DFT results

Compound & Space group & Case & Functional & Remark & Result \\
\hline
α-quartz SiO2 & P3221 & As on Si's site next to S on O's site, in its lowest form at each charge & DD-r²SCAN & not checked against measurements & lowest principal value of the elastic dipole (positive if it expands the crystal) (charge +1, Fermi level at the valence band top) -0.5 eV; middle principal value of the elastic dipole (positive if it expands the crystal) (charge +1, Fermi level at the valence band top) 2.1 eV; highest principal value of the elastic dipole (positive if it expands the crystal) (charge +1, Fermi level at the valence band top) 8.7 eV \\
dimerized silicon (100)-(2×1) whose dimers each carry one hydrogen atom and one OH group, the latter always on the same side of the row & - & reaction O-H* + O-Sn(NMe2)3* → (O)2Sn(NMe2)2* + HNMe2 (later ligand exchange; following O-H* + Sn(NMe2)4 → O-Sn(NMe2)3* + HNMe2; the grafted Sn is bonded to one O of the surface), A_cell = 1.18 nm² & HSE06-D3(BJ)//r²SCAN+rVV10 & its k-points omit Γ, so the gap may be too wide & theoretical gap of the thin slab with its surface states (before the step) 1.98 eV; highest occupied level of the slab (before the step, relative to vacuum) -4.56 eV; lowest unoccupied level of the slab (before the step, relative to vacuum) -2.59 eV; theoretical gap of the thin slab with its surface states (at the transition state) 1.92 eV \\
bare Al(111) surface & - & ordered monolayer of the alcohol C8H18O (R-OH → RO* + ½ H2, R = octyl), coverage 4.15 molecules nm⁻², 2 per surface cell & rev-vdW-DF2 & not checked against measurements & work function of the uncoated surface 4.24 eV \\
bare wurtzite ZnO(10-10) & - & ordered monolayer of the carboxylic acid C12H24O3 (R-COOH → RCOO* + H*, R = 11-hydroxyundecyl, H* on a surface anion), 4.47 molecules per nm², 3 per cell & rev-vdW-DF2 & - & number of gauche bonds in the tails 0 per cell; mean number of bonds to the surface 1.33 per molecule; mean bond length from the molecule's O to the surface's Zn 1.97 Å \\
aluminum nitride & - & Al_{i} defect, total magnetic moment 0 μB for q = +3 and 1 μB for q = +2, metastable configuration at q = +2 & r²SCAN + one-dimensional multiphonon theory with HSE06 coupling & one charge is never the lowest (negative U); one vibration describes it poorly; from an extrapolated curve; near or past the s-wave limit, so it only shows fast capture; such values missed their lab check badly, and real capture can be far faster & direct multiphonon capture cross-section at 300 K (electron capture at charge +3) 8.8e-13 cm² \\
beta-gallium oxide & - & Zr_{Ga}-v_{Ga}, on Ga bonded to 4 O at 1.84 Å on average and Ga bonded to 4 O at 1.84 Å on average, magnetization 2 μB per cell at charge +2 and 1 μB per cell at charge +1 & DFT (r2SCAN) & the same atoms are lower as another defect; one charge is never the lowest (negative U); the spin is unsure; the pair isn't bound at some charges; such energies were too low in their lab check & vertical emission energy if radiative (electron capture at charge +2) 0.51 eV \\
amorphous In-Ga-Zn oxide (In:Ga:Zn = 3:1:1) & - & O atom (bonded to 2 In and 2 Zn; 2.51 Å from the defect) at an O vacancy with one H 2.9 Å away (charge -1; as H on metal; the missing O was bonded to 2 In, 1 Ga and 1 Zn; the metals nearest to the vacant site are In at 1.4 Å, Ga at 1.7 Å, In at 2.5 Å, Zn at 2.5 Å and In at 3.6 Å) & LAK on r²SCAN geometries & such values missed their lab check; a learned potential made the glass; metals trap two of the electrons, and in HSE06 such forms are almost never as stable as charge +1 & quadrupole coupling C_Q of ¹⁷O 1.94 MHz \\
monoclinic zirconia & No. 14 & Tc_{Zr} defect, charge -1, spin 1, about C1 symmetry, nucleus: Zr with 7 O at 2.05 to 2.27 Å, 3.18 Å from the atom with the most spin & hybrid DFT (HSE06) & hardly checked against measurements for such a metal; the isotropic part is numerically unsure by about 3 MHz; the isotropic part lacks core polarization & isotropic ⁹¹Zr hyperfine coupling a -6.44 MHz \\
Pt2Al3 & P-3m1 & free-standing 2.99 nm thick (10-10) film, 25 atomic layers, both faces Al-terminated, 300 K, current along [0001] & DFT (r2SCAN) & not checked against measurements & ballistic conductance per width (Fermi level shifted by -0.2 eV) 11.7 G₀/nm; ballistic conductance per width (Fermi level shifted by -0.1 eV) 10.7 G₀/nm; ballistic conductance per width (Fermi level shifted by +0.1 eV) 9.50 G₀/nm; ballistic conductance per width (Fermi level shifted by +0.2 eV) 9.02 G₀/nm \\
hydroxylated anatase TiO2(001) slab with 4.7 terminally bound OH per nm² of surface & - & C atom (bonded to 3 H and O; one of 4 alike) of intact adsorbed Hf(OMe)4, adsorbate coverage of 0.78 per nm² & PBEsol ΔSCF on r²SCAN+rVV10 geometries & its lab check passed, but had no case like this; the real surface's full reconstruction is left out & core-level C 1s binding energy (from the vacuum level of the adsorbate-free surface, calibrated to one measured line) 291.67 eV \\
Mo diffusion along the Ir(111)/Ti-terminated TiN(111) coincidence interface & - & surface cell ratio 16:13, misorientation 13.9°, ε1 = 0.8% and ε2 = 0.8% in TiN & RPBE & the same calculation in r2SCAN missed its lab check; an idealized interface & energy of the substitutional Mo above the most stable state of Mo there 0.00 eV \\
amorphous indium gallium zinc oxide with an atomic ratio of In:Ga:Zn = 5:1:6 & - & Ga atom (bonded to 5 O; 3.65 Å from the defect) at an O vacancy (charge +2; the missing O was bonded to 2 In and 2 Zn; nearest metals Zn at 2.2 Å, In at 2.2 Å, Zn at 2.6 Å, In at 2.6 Å and Ga at 3.3 Å) & HSE06 on r²SCAN geometries & such values missed their lab check; a learned potential made the glass & quadrupole coupling C_Q of ⁷¹Ga 18.9 MHz \\
ferroelectric orthorhombic hafnium oxide & - & La_{Hf}-Ta_{Hf}, ground-state configuration in each charge state & hybrid DFT (HSE06) & the supercell may bias an open shell's anisotropy; not checked against measurements & lowest principal value of the elastic dipole (positive if it expands the crystal) (charge -1, Fermi level at the valence band top) 13.5 eV; middle principal value of the elastic dipole (positive if it expands the crystal) (charge -1, Fermi level at the valence band top) 15.7 eV; highest principal value of the elastic dipole (positive if it expands the crystal) (charge -1, Fermi level at the valence band top) 24.9 eV \\
fluorinated (111) facet of bixbyite In2O3 carrying 3.4 F per square nanometre & - & ligand transfer F* + Al(C2H5)3 → C2H5* + AlF(C2H5)2, which hands C2H5 to a top In atom (originally bonded to 3 O and 3 F), 1.78 nm² slab cell & RPBE//r²SCAN+rVV10 & r2SCAN+rVV10 missed its lab check on barriers; a higher saddle may lie on the way; a lower path may exist; the barrier may be largely the molecule's release from another site; the reagent may bind far more strongly at the surface's O & activation barrier (from the adsorbed state) 1.12 eV; overall barrier (largest rise from any state to a later one, desorption included) 1.12 eV \\
amorphous Ga-Zn oxide (Ga:Zn = 2:1) & - & Zn atom (bonded to 4 O; to 3 O without the defect; 3.83 Å from the defect) at interstitial H (charge +1; as a hydroxyl; nearest metals Ga at 2.3 Å, Ga at 2.4 Å, Ga at 2.6 Å, Zn at 2.6 Å and Zn at 3.0 Å) & LAK on r²SCAN geometries & such values missed their lab check; a learned potential made the glass & quadrupole coupling C_Q of ⁶⁷Zn 35.3 MHz \\
the reaction HCOOH* → COOH* + H* on Ru(10-15) precovered with 5.9 C2H5 per nm² & - & 1.35 nm² cell & r²SCAN+rVV10//rev-vdW-DF2 & not checked against measurements; the layer rearranges into a higher form than its reference, and a lower one may exist; the layer rearranges into a lower form than its reference; the layer has a lower arrangement that the search missed; the search may have missed a lower arrangement of the layer & reaction energy (each species adsorbed separately) -0.83 eV \\